DFT results

Crystal & System & Theory & Remark & Result \\
\hline
reaction of HOCl with SiH₃(GeH₃) in water to give HCl and GeH₂(OH)(SiH₃) & undissociated molecules at 1 mol/L in pure water, no explicit solvent & ωB97M-V/SMD//B3LYP-D4 & checked against only a few measurements & ΔG at 25 °C -266.6 kJ/mol; electronic reaction energy ΔE -272.6 kJ/mol \\
reaction of HBr with AlCl₂(PH₂)(H₂O) in water to give PH₃ and AlBrCl₂(H₂O) & undissociated molecules at 1 mol/L in pure water, no explicit solvent & ωB97M-V/C-PCM//B3LYP-D4 & checked against only a few measurements & ΔG at 25 °C -114.1 kJ/mol \\
reaction CH₃C(O)OOH + [SiF₃(SiH₂BH₃)]⁻ → CH₃COOH + [SiF₃(OSiH₂BH₃)]⁻ in aqueous solution & undissociated molecules at 1 mol/L in pure water, no explicit solvent & ωB97M-V/SMD//B3LYP-D4 & checked against only a few measurements & ΔG at 25 °C -528.1 kJ/mol; electronic reaction energy ΔE -535.1 kJ/mol \\
aqueous reaction NH2OH + H16Si10 (SMILES [SiH2]1[SiH]2[SiH2][SiH]3[SiH2][SiH]1[SiH2][SiH]([SiH2]2)[SiH2]3) → H19NOSi10 (SMILES NO[SiH]1[SiH2][SiH]2[SiH2][SiH]([SiH3])[SiH2][SiH]([SiH2]1)[SiH2]2) & undissociated molecules at 1 mol/L in pure water, no explicit solvent & LC-ωPBE-D3(BJ)/SMD//B3LYP-D4 & checked against only a few measurements & ΔG at 25 °C 1.5 kJ/mol \\